| formula | space group | case | functional | result |
|---|---|---|---|---|
| NbHfCGe | No. 164 | biaxially strained by -1.2% in the (11-20) plane | r2SCAN meta-GGA | length of lattice vector a 3.248 angstrom; lattice constant c 12.85 angstrom; ρ 9.958 g/cc; average nearest-neighbor distance 2.346 angstrom; smallest first-neighbour distance of germanium 2.724 angstrom; longest Ge–X distance (X = first-shell neighbor) 2.794 angstrom |
| Cu3AuAg6 | C2 | - | r2SCAN meta-GGA | D(E) averaged from about 0.2 eV below to about 0.2 eV above E<sub>F</sub> 0.257 states/eV per atom |
| CuAgNiCo | No. 25 | - | DFT (PBEsol) | magnetic moment 0.50 Bohr magnetons per atom |
| ZrAl<sub>2</sub>SrO<sub>6</sub> | No. 155 | - | DFT (PBEsol) | formation energy -3.09 eV/atom |